First-principles data

We ran CHGNet 0.3.0 (machine-learned potential) on B3 aluminum phosphide and found that its cell volume per atom is 21 Å3/atom.
When K₂Na₂OICl in #107 is calculated with DFT (r2SCAN), the cell volume per atom is 29 Å3/atom.
We ran PBE+D3(BJ) on AgPb₄ in #68 and found that its cell volume per atom is 29 Å3/atom.
When ε-Hf₃N₂ is calculated with DFT-PBEsol, the cell volume per atom is 14 Å3/atom.
We ran DFT-PBEsol on NaGaF₄ in #63 and found that its cell volume per atom is 13 Å3/atom.
We ran PBE+D3 on ordered Al₀.₇₅In₀.₂₅Sb in #215 and found that its cell volume per atom is 31 Å3/atom.
We ran PBE+D3(BJ) on CuTeBr in Fddd and found that its cell volume per atom is 26 Å3/atom.
When PbSnTe₂ in #123 is calculated with DFT-PBEsol, the cell volume per atom is 32 Å3/atom.